Within transition-state theory on HSE06-D3(BJ)//r2SCAN+rVV10, the reaction [C2H3O2]* + TiCl4 → Cl* + [C2H3O2]TiCl3 at a full inhibitor layer of acetic acid (bound by AcOH + OH* → C2H3O2* + H2O; 3.4 per nm²), less one molecule per cell, on amorphous SiO2 surface bearing 4.1 OH groups per nm² (A = 1.45 nm², P = 10 Pa) (remark: not checked against measurements; an unconfirmed saddle; one patch of a glass that a learned potential made; the slab has a lower form; with estimated vibrations) is found to have a log10 of the net rate per site in s⁻¹, ignoring competing reactions (150 °C) of -7.5, a log10 of the net rate per site in s⁻¹, ignoring competing reactions (250 °C) of -6.0 and a log10 of the net rate per site in s⁻¹, ignoring competing reactions (350 °C) of -5.0.
Within transition-state theory on ωB97M-V//r2SCAN+rVV10, the reaction N-H* + Ru(EtCp)2 → N-Ru(EtCp)* + EtCpH (Ru(EtCp)2 = bis(ethylcyclopentadienyl)ruthenium) at a full inhibitor layer of HCOOH (bound by HCOOH + NH2* → CHO2* + NH3; 4.3 per nm²), less one molecule per cell, on amorphous Si3N4 film surface with NH2 and NH site densities of 4.3 and 4.3 nm⁻², respectively (A = 1.16 nm², P = 10 Pa) (remark: not checked against measurements; an unconfirmed saddle; crowded by its periodic images; its edge-sharing tetrahedra may be unusually reactive; one patch of a glass that a learned potential made; the separated products may be too high; the slab has a lower form; with estimated vibrations) is found to have a log10 of the net rate per site in s⁻¹, ignoring competing reactions (150 °C) of -26.8, a log10 of the net rate per site in s⁻¹, ignoring competing reactions (250 °C) of -21.9 and a log10 of the net rate per site in s⁻¹, ignoring competing reactions (350 °C) of -18.6.